Calculated properties

orthorhombic Ta-Fe-Co-Cu compound Ta₂FeCoCu₄ (Cmmm, no. 65) by EAM (force field) (remark: without LO-TO splitting) → ω_max(Γ) 280 cm⁻¹